Computed values

Calculations on orthorhombic Nb₃VNi₂ (Fmm2, orthorhombic) with r2SCAN, Reuss's bound at 300 K yield a Reuss bulk modulus KR at room temperature (r2SCAN) of 178.7 GPa.

With r2SCAN, Reuss's bound at 300 K, we obtain for hexagonal Ru₇B₃ (P6₃mc, hexagonal) a Reuss bulk modulus KR at room temperature (r2SCAN) of 302.3 GPa.

Calculations on tetragonal BeGaBO₄ (I4̄, tetragonal) with r2SCAN, Reuss's bound at 300 K yield a Reuss bulk modulus KR at room temperature (r2SCAN) of 172.8 GPa.

Calculations on orthorhombic LaTaO₄ with r2SCAN, Reuss's bound at 300 K yield a Reuss bulk modulus KR at room temperature (r2SCAN) of 121.9 GPa.